## AlB2P2Sb in P3m1, same cell size and shape as GaB2P2Sb
sX-LDA results
calculated minimum vertical band gap: 0.928 eV